Calculations on LaVP2 (F-43m) with r2SCAN+rVV10 yield a theoretical E$_{gap}$ of 0.00 eV.
With r2SCAN, we obtain for Ba$_2$TiSiP$_4$ (Fddd, orthorhombic) a theoretical E$_{gap}$ of 0.75 eV.
Calculations on PtSiSb$_2$ (Pbcn, orthorhombic) with r2SCAN+rVV10 yield a theoretical E$_{gap}$ of 0.00 eV.
With HSE06, we obtain for Rb$_7$Li$_5$Cd$_3$Mn$_2$Fe$_2$Se$_{14}$ (F222, orthorhombic) a theoretical E$_{gap}$ of 2.30 eV.
With HSE06, we obtain for Mg$_3$MnO$_4$ (R$\bar{3}$m, rhombohedral) a theoretical E$_{gap}$ of 4.25 eV.
With r2SCAN, we obtain for CaHf5Pd (Cmcm) a theoretical E$_{gap}$ of 0.00 eV.
With GW (G0W0@r2SCAN), we obtain for Cu₂TbAg₆K₅F₃₂ (P2) (start: r²SCAN) (remark: 4f levels left out) a theoretical E$_{gap}$ of 5.65 eV.
With r2SCAN+rVV10, we obtain for Ag2CuPO4 (P-1) a theoretical E$_{gap}$ of 0.64 eV.
Calculations on zinc pyrovanadate (P$\bar{1}$, triclinic) with HSE06 yield a theoretical E$_{gap}$ of 3.67 eV.
Calculations on Zr$_2$W$_3$B$_3$ (C2/m, monoclinic) with r2SCAN yield a theoretical E$_{gap}$ of 0.00 eV.
With r2SCAN, we obtain for MgAl$_2$TiO$_6$ (P6$_3$mc, hexagonal) a theoretical E$_{gap}$ of 3.78 eV.
As measured, MgSe (zinc blende, F-43m) has a band gap of 4.05 eV (300 K). Calculations on wurtzite MgSe (P63mc) with DD-RSH-CAM with spin-orbit coupling yield a theoretical E$_{gap}$ of 4.51 eV.